Q: What does r2SCAN+rVV10//rev-vdW-DF2 give for the decomposition of surface-bound CH2CHCHCH2O to surface-bound CH2CHCHCH2 and oxygen adatom on Ru(0001) (remark: not checked against measurements)?
A: The reaction energy with each species adsorbed separately is -1.16 eV.